MgNiMn₃O₈ [R3̄m, #166]; r²SCAN+U; bulk modulus 118 GPa
Hf4AlC2N [P63/mmc], neutral N vacancy, N-rich; DFT-r2SCAN; formation energy 3.5 eV
ordered ZnTe₀.₈S₀.₂ [I4̄, #82]; r²SCAN+rVV10; formation energy -0.6 eV/atom
B20 CoGe [P2₁3, #198]; DFT-r2SCAN; density 9.05 g/cm³; energy above competing phases 84 meV/atom; cohesive energy 4.32 eV/atom; states at Fermi level 0.25 per eV per atom; vs measured: CoGe (Ni3Sn4 type, C2/m): density 8.24 g/cm³ (pycnometric)
(110) B2 RuGa surface; RPBE; adsorption energy of N by RPBE -0.06 eV
(110) ordered Sn₀.₅Ge₀.₅O₂ surface [Cmmm, #65]; band alignment in G0W0 (on r²SCAN's bands) (remark: from the mean of two faces 0.4 eV apart; about 0.7 eV less on a face of like energy); ionisation energy by G0W0 9.64 eV; electron affinity by G0W0 6.09 eV
Pd4CuSb [Cmmm]; DFT-r2SCAN; volume 15 Å³/atom
Mn₄Al₁₁ [P1̄, #2]; DFT-r2SCAN; shear modulus 79 GPa; Young's modulus 185 GPa
La₃Pd₃Zn₈ [Immm, #71]; DFT-PBEsol; volume 18 Å³/atom
(0001) InNbO₃ surface [R3̄, #148]; the study of adsorption in HSE06+D4 (starting from r²SCAN's structures); adsorption energy of OH by HSE06+D4 1.29 eV
CaCeGe₂ [Cmcm, #63]; r²SCAN+rVV10; density 5.45 g/cm³; energy above competing phases 23 meV/atom; cohesive energy 4.47 eV/atom; states at Fermi level 0.49 per eV per atom
Sr₆NbO₈ [Fm3̄m, #225]; DFT-HSE06; net magnetic moment 0.0 μB/atom
YRuIn2 [Cmcm]; DFT-r2SCAN; density 8.01 g/cm³; energy above competing phases 29 meV/atom; cohesive energy 4.23 eV/atom; states at Fermi level 0.45 per eV per atom
Na₂MnGeO₄ [Pc, #7], neutral Mn vacancy, Mn-rich; r²SCAN+U; formation energy 4.9 eV
(101̄1) Cr₂AlC MAX phase surface [P6₃/mmc, #194]; DFT-r2SCAN; surface energy 2.1 J/m2
LaCu2Sb2 [P4/nmm]; DFT-r2SCAN; volume 22 Å³/atom
MgPd₆Sb [Fm3̄m, #225]; DFT-r2SCAN; density 10.41 g/cm³; energy above competing phases -10 meV/atom; cohesive energy 4.07 eV/atom; states at Fermi level 0.45 per eV per atom
(112̄) Ni₇Ir₃ surface [C2/m, #12]; RPBE; adsorption energy of H by RPBE -0.47 eV; adsorption energy of OH by RPBE 0.26 eV; adsorption energy of H less that of OH by RPBE -0.73 eV
(113) ordered Ta₀.₁₈₇₅Nb₀.₈₁₂₅ surface [Amm2, #38]; DFT-r2SCAN; surface energy 2.6 J/m2
NiSnCl6 [P-31c]; r²SCAN+rVV10; net magnetic moment 0.0 μB/atom
tetragonal Mn₃Ge; DFT-r2SCAN; volume 13 Å³/atom
HgGaSbTe [R3m, #160]; DFT-HSE06; calculated least direct gap 0.15 eV; density 6.76 g/cm³; energy above competing phases 11 meV/atom
PbGeS₂ [P2₁/c, #14]; r²SCAN+rVV10; volume 24 Å³/atom
Y₅ScN₆ [C2/m, #12]; DD-r²SCANH with spin-orbit coupling; calculated band gap 1.1 eV
LaTiO₂N [I2₁2₁2₁, #24], neutral N vacancy, N-rich; DFT-r2SCAN; formation energy 3.0 eV
TaCoSi [Pnma, #62]; DFT-r2SCAN; formation energy -0.7 eV/atom
FeGa₃ [P4₂/mnm, #136]; DFT-HSE06; calculated least direct gap 1.54 eV
(321) anti-Th3P4-type La₄Bi₃ surface; r²SCAN+rVV10; surface energy 0.9 J/m2
WSi [P4/nmm, #129]; DFT-r2SCAN; density 12.55 g/cm³; energy above competing phases 6 meV/atom; states at Fermi level 0.19 per eV per atom
(010) Sr₂P₂S₆ surface [P2₁/c, #14]; DFT-r2SCAN; surface energy 0.4 J/m2
orthorhombic perovskite SrNbO₃, interstitial Cl; DFT-r2SCAN; volume that one added Cl atom takes up 15.8 Å³; change of the cell's net moment with one Cl atom added 0.03 μB
Bi7Cu16NbO32 [C2]; r²SCAN+U (remark: the magnetic order is undecided); net magnetic moment 0.0 μB/atom